Calculated properties

When a Ga atom (neighbours O at 1.80, 1.83 and 1.84 Å; H at 1.66 Å; nearest metal Zn at 2.91 Å; 1.66 Å from the defect) at an O vacancy holding one H (charge +1; as H on metal; the missing O was bonded to 1 In, 1 Ga and 1 Zn; nearest metals Ga at 2.0 Å, Zn at 2.0 Å, In at 2.5 Å, Zn at 3.2 Å and In at 3.4 Å) in amorphous InGaZnO4 (a-InGaZnO4) is calculated with HSE06 ΔSCF on r2SCAN geometries (remark: not checked against measurements; a learned potential made the glass; without the cell's charged background, about 0.2 eV higher per unit of positive charge), the Ga 2p chemical shift in binding energy, referenced to the average of all Ga sites in the defect-free film is -0.11 eV.